Computed values

Crystal, Space group, System, measured, Theory, Remark, Result
CaAgZn4, F-43m, "Sc substituting for Ca, 1 in 4", -, r²SCAN, -, mean density of states in a window of roughly ±0.4 eV centred on EF 0.396 states/eV per atom
Ba2Au4Ga3Sb, C222, "K substituting for Ba, 1 in 6", -, HSE, -, mean density of states in a window of roughly ±0.4 eV centred on EF 0.358 states/eV per atom
intermetallic Sc2TiZn6, P6/mmm, -, -, GGA-PBEsol, -, min. optical phonon freq. at Γ (imag. as negative) 98.81 cm-1
millerite (NiS), R3m, -, "formation enthalpy -82 kJ/mol (millerite, 298.15 K)", GGA-PBEsol, -, formation energy -0.47 eV/atom
Sc5In2GaN8, Cm, -, -, AK13, -, calculated largest gap near EF 1.856 eV; calculated E_LUMO − E_HOMO 1.856 eV
Cd3ZnS3Se, Pmm2, -, -, GLLB-SC, -, direction-averaged hole mass mh (harmonic mean) 0.370 mₑ
2H-silicon carbide, P6_3mc, "Pd(Si) defect, 1 in 24", "undoped SiC (2H, P63mc): band gap 3.3 eV", evGW0@r²SCAN, doubtful, calculated largest gap near EF 1.263 eV
intermetallic Ru2CoAl3, P4/mmm, -, -, GGA-PBEsol, -, bulk modulus B0 209 GPa
Pt5Cu2Ga, Pbam, "Ag substituting for Cu, 1 in 8", -, r²SCAN+rVV10+SOC, -, mean density of states in a window of roughly ±0.4 eV centred on EF 0.608 states/eV per atom
YGaAl2N4 (yttrium gallium aluminum nitride), Pm, "Pb(Ga) defect, 1 in 4", -, HSE, -, substitution energy 4.17 eV
platinum, -, "slab model of the (111) surface, about 9 Å thick", -, GGA-PBEsol, -, workfunction 5.81 eV
ZrSnSe4 (zirconium tin selenide), -, "Sc(Zr) defect in a sheet, 1 in 4", -, TASK, -, workfunction 6.56 eV
GaAl4As2Sb3(010) surface, Cm, 4.2 Å film, -, GGA-PBEsol, -, CBM depth below vacuum 3.82 eV
zircon-type ZrSiO4, -, "Li(Si) defect, 1 in 6", -, r²SCAN, -, "lattice constant a 6.634 angstrom; cell parameter along the c axis 6.078 angstrom; ⟨dNN⟩ (dopant site, 4-fold coordination) 1.768 angstrom; change in cell volume per atom 1.718 %"
Mg2HfZrN4 (magnesium hafnium zirconium nitride), P2/m, "Bi(Zr) defect, 1 in 4", -, SOGGA, -, calculated largest gap near EF 0.282 eV; calculated E_LUMO − E_HOMO 0.000 eV
HfNi2Te3 (hafnium nickel telluride), C2/m, -, -, GGA-PBEsol, -, mean density of states in a window of roughly ±0.4 eV centred on EF 0.774 states/eV per atom; polycrystalline shear modulus in the Voigt-Reuss-Hill approximation 27.62 GPa; Young's modulus (Voigt–Reuss–Hill average) 71.33 GPa; νH 0.291; polycrystalline longitudinal sound velocity 3.326 km s⁻¹; shear sound speed (polycrystalline) 1.806 km s⁻¹